Calculated properties

r²SCAN+rVV10 run on bare Al(111), surface Al atom (bonded to 9 Al, and to C of the adsorbate; 0.1 Å above the adsorbate-free surface's top heavy atom) beside reacted Mo(CO)6 (split into C6MoO5 (on Al) and O (on Al)), coverage 0.91 per nm² (remark: other products may be lower) finished: shortest Al–Al bond length = 2.72 Å, maximum Al–Al bond length = 2.99 Å, Al–C bond length to the adsorbate = 1.92 Å